Calculated properties

Compound & Space group & Case & Theory & Remark & Result \\
\hline
Cs$_2$ScI$_5$ & P4/mmm, tetragonal & +0.75% strain applied along the [001] axis & PBEsol & - & E(ε) − E(0) 0.247 meV/atom; uniaxial stress (tension positive) 0.237 GPa \\
Ti$_3$IrCo$_2$ & P-3m1, trigonal & +2% strain applied along the [1-100] axis & MACE-MPA-0 (machine-learned potential) & - & E(ε) − E(0) 1.981 meV/atom; uniaxial stress (tension positive) 2.241 GPa \\
FrCsMnF$_5$ & Pmmm, orthorhombic & lattice parameters set to FrRbMnF$_5$ values & HSE06 & - & net spin moment 0.0 Bohr magnetons per atom \\
Ag$_3$Zn$_6$Ga$_2$BO$_{12}$ & I222, orthorhombic & (010) in-plane biaxial strain of +2.25% & PBEsol & doubtful: the gap is so narrow that the bands may be crossed or inverted & computed smallest direct gap 0.020 eV \\
NbTi$_3$P$_2$ & I4mm, tetragonal & - & r2SCAN & doubtful: the average over energy may be far from the value at the Fermi level itself, and can even change the other way & density of states within about 0.2 eV of the Fermi energy 0.570 states/eV per atom \\
Fe2Ir4GaAl & P4/mmm & - & LDA & - & lowest ω$_{opt}$(Γ) (< 0 if imaginary) 85.62 cm^-1 \\
TaC & P-62m, hexagonal & - & r2SCAN & - & density of states within about 0.2 eV of the Fermi energy 0.560 states/eV per atom \\
Zn$_8$SeTe$_7$ & R3m, rhombohedral & - & MACE-MPA-0 (machine-learned potential) & - & lowest ω$_{opt}$(Γ) (< 0 if imaginary) 20.22 cm^-1 \\
SnGeSi$_4$N$_8$ & Pm, monoclinic & -1% strain applied along the [100] axis & GFN1-xTB (tight binding) & - & atomic volume 12 A^3/atom \\
LaHfNbO6 & P312 & - & r2SCAN & doubtful & hole effective mass m$_h$* harmonically averaged over directions 1.962 m₀ \\
Fe$_5$RhCu$_2$ & I4/mmm, tetragonal & - & MACE-MPA-0 (machine-learned potential) & - & compression modulus 164 GPa \\
NiRhF6 & P-3 & - & PBEsol & - & atomic volume 11 A^3/atom \\
BaCa$_3$Mg$_4$Sb$_4$H$_4$ & I4mm, tetragonal & - & vdW-DF2 & doubtful: it includes the strain energy of another functional's geometry & formation energy -0.7 eV atom⁻¹ \\
Pd$_5$Ag$_2$Te & I4mm, tetragonal & - & SevenNet-0 (machine-learned potential) & - & formation energy -0.1 eV atom⁻¹ \\
C$_5$H$_{10}$N$_2$O$_5$ & C2/c, monoclinic & - & HSE06+D3(BJ) & - & electron effective mass 5.43 m₀ \\
Cd$_3$Mg$_3$S$_2$Se$_4$ & P3m1, trigonal & -2% strain applied along the [11-20] axis & HSE06 & - & computed smallest direct gap 2.178 eV; hole effective mass m$_h$* harmonically averaged over directions 0.523 m₀; E(ε) − E(0) 1.744 meV/atom; uniaxial stress (tension positive) -1.005 GPa \\
Mg2Cd2ZnSe5 & Imm2 & - & WC & doubtful: it includes the strain energy of another functional's geometry & formation energy -0.8 eV atom⁻¹ \\
Al$_2$BiO$_5$ & C2/c, monoclinic & lattice parameters set to In$_2$BiO$_5$ values & r2SCAN & - & avg. NN distance r$_{NN}$ 2.029 angstrom; average distance from the Al site to its 6 nearest neighbors 2.118 angstrom \\
Ru$_3$Ni & P4/mmm, tetragonal & - & LDA & - & transverse sound velocity v$_t$ of the polycrystalline aggregate 3.786 km/s; elastic Debye temperature θ$_D$ 541.9 K \\
ScHf3C2Te2 & P-3m1 & P-3m1 order with 0% unlike pairs & PBEsol & - & density of states within about 0.4 eV of the Fermi energy 0.285 states/eV per atom; energy relative to the P3m1 ordering 6.715 meV/atom \\
MoCo$_3$Si$_5$ & P3m1, trigonal & lattice parameters set to MoPt$_3$Si$_5$ values & r2SCAN & doubtful: a control may not isolate what it is meant to, or may not be quite as described & density of states within about 0.2 eV of the Fermi energy 0.480 states/eV per atom; C$_{11}$ 165.0 GPa; C$_{12}$ 13.88 GPa; C$_{13}$ -73.10 GPa; C$_{33}$ -169.5 GPa; C$_{44}$ 13.26 GPa \\
Na2Hg2CaBi2 & R-3m & - & vdW-DF-C09 & - & atomic volume 29 A^3/atom \\
Hf$_2$Mn$_3$Ru & R-3m, rhombohedral & - & LDA & doubtful & atomic volume 14 A^3/atom \\
CaCuBi & P4/nmm, tetragonal & - & r2SCAN & - & density of states within about 0.2 eV of the Fermi energy 0.104 states/eV per atom \\